{"formula": "AgNi", "sg": "P4/mmm", "xc": "GGA-PBE", "remark": "without LO-TO splitting", "highest-frequency Γ mode without LO–TO splitting [cm^-1]": 222}